{"compound": "Co₆Rh", "space_group": "C2/m", "method": "MACE-MPA-0 (machine-learned potential)", "lowest optical phonon frequency at Γ (imaginary shown as negative) [1/cm]": 113.0}
{"compound": "Rb₄AuI₂Cl", "space_group": "P1̄", "method": "PET-OMat-S (machine-learned potential)", "shear modulus (VRH average) [GPa]": 5.14, "polycrystalline Young's modulus (Hill) [GPa]": 13.05, "highest zone-center phonon frequency of the computed cell [1/cm]": 92.86, "ΔE relative to the P2/m configuration [meV atom⁻¹]": 5.427, "ν_H": 0.269, "v_L (polycrystal) [km s⁻¹]": 2.114}